Calculated properties

Task: estimate the r2SCAN result for monoclinic K3LiHf2S6 in C2/m.
Answer: electrons per atom (filled shells, K 3p) 6.0, band centre from the valence band top (filled shells, K 3p) -13.18 eV, electrons per atom (filled shells, Hf 5d) 2.5, electrons per atom (filled shells, S 3p) 4.9 and band centre from the valence band top (filled shells, S 3p) -1.79 eV